First-principles data

TiNbMn2Fe2 [Cmc21] by DFT-LDA -> density 8.411 g cm⁻³, avg. NN distance r_NN 2.407 Å, unit cell dimension a 4.739 Å, b 7.967 Å, lattice constant c 7.578 Å, avg. distance from Fe to its 6 NNs 2.349 Å
O2-type LCO, (11-20) surface, 7.0 Å thick film by MACE-MPA-0 (machine-learned potential) -> E_surf 1.4 J/m^2
ZrO2, (100) film, about 9 Å thick, with Hf for the outermost Zr by HSE06@PBE -> electron affinity χ 1.3 eV
Zr4CAs4 [I4/mmm], (100) surface, 9.3 Å thick film by DFT (PBEsol) -> avg. NN distance r_NN 2.448 Å, z_max − z_min of the slab's atomic positions 7.895 Å, minimum interatomic distance 2.035 Å
gamma-SnF2 [P41212], (001) surface, 12.4 Å film by HSE06 hybrid DFT -> calculated direct band gap 5.048 eV
TaMnSi4 (tantalum manganese silicide) [C2/m], (100) surface, 11.7 Å thick film by DFT (PBE) -> E_surf 1.5 J/m^2
SnSb2Se2Te2 [R3m], 2D sheet, layer count 1 by vdW-DF-cx -> cleavage energy E_cl 0.5 J/m^2
LaPd2Al2 intermetallic [P4/nmm] by revPBE -> calculated band gap 0.0 eV
WMoSe4 (tungsten molybdenum selenide) [P-6m2], substitutional antimony impurity at the molybdenum site, doped at 1 in 4, biaxially strained by +2.4% in the (0001) plane by PBE+D3(BJ) -> unit cell dimension a 3.358 Å, lattice constant c 12.63 Å, mean dopant-site bond length (CN = 6) 2.672 Å, ΔV/V (per-atom volumes) -0.167 %
KFe2As2 (potassium iron arsenide) [I4/mmm] by DFT (PBEsol) -> D(E) averaged from about 0.2 eV below to about 0.2 eV above E_F 0.826 states/eV per atom, spin polarisation near the Fermi level -63.99 %, largest atomic spin magnetic moment 0.888 μ_B
B27 iron monoboride, (001) surface, 7.9 Å thick film by DFT (PBE) -> D(E) averaged from about 0.2 eV below to about 0.2 eV above E_F 0.646 states/eV per atom, spin polarisation near the Fermi level -38.85 %, largest atomic spin magnetic moment 1.892 μ_B
FeB-type titanium monosilicide, (001) surface, 7.5 Å thick film by SevenNet-l3i5 (machine-learned potential) -> E_surf 2.3 J/m^2
TiNbS4 (titanium niobium sulfide) [Cmmm], (010) surface, 8.4 Å thick film by DFT (PBEsol) -> work function φ 5.2 eV
MoAl5 intermetallic [P6322], neutral aluminum antisite on the molybdenum site, supercell of 48 atoms, under molybdenum-rich conditions by DFT (PBEsol) (remark: doubtful) -> formation energy 2.8 eV
rock salt yttrium mononitride, neutral lithium interstitial defect, simulation box of 32 atoms by DFT (PBE) -> calculated widest band gap in the vicinity of the Fermi level 0.239 eV, calculated E_gap (HOMO-LUMO) 0.000 eV; vs experimental value: undoped YN (Fm-3m): band gap 1.5 eV
Sb4SSe2Te3 [Cm], 2D sheet, layer count 1 by r2SCAN+rVV10 (remark: doubtful) -> valence band maximum below the vacuum level 5.0 eV
Ga4P3N [P-43m], Se substituting for N, 1 in 4 by DFT (PBEsol) (remark: doubtful: it includes the strain energy of another functional's geometry) -> energy of substitution -1.1 eV
In3GaPAs3 [R3m] by DFT (PBE) -> unit cell dimension a 4.261 Å, lattice constant c 41.86 Å
CoAl4 [I4/m] by DFT (PBEsol) -> enthalpy of formation -0.2 eV per atom; vs experimental value: CoAl4 (phase not stated): formation enthalpy -0.334 eV/atom (298 K)
SnPtS2Se2 [C2/m], 2D sheet, layer count 1 by r2SCAN+rVV10 -> electron affinity χ 4.8 eV
Ti4Ni4SnGeSi2 [Pm] by DFT (PBEsol) -> avg. distance from Ge to its 9 NNs 2.529 Å, avg. distance from Sn to its 9 NNs 2.628 Å
niobium dioxide [P63/mmc], 2D sheet, layer count 1 by DFT-LDA -> D(E) averaged from about 0.2 eV below to about 0.2 eV above E_F 0.721 states/eV per atom
In5Ga3N8 (indium gallium nitride) [P-4], neutral indium vacancy (site 4 of 4), simulation box of 32 atoms by PBE+D3 -> net μ_spin per cell 3 μ_B, largest atomic spin magnetic moment 0.749 μ_B
NiAg2Al5 intermetallic [Pmm2], (110) surface, 4.7 Å thick film by DFT (PBEsol) -> E_surf 0.8 J/m^2